Simulation summary

* SrAl2C2 [P-3m1], (0001) surface: DFT-r2SCAN surface energy 1.34 J/m2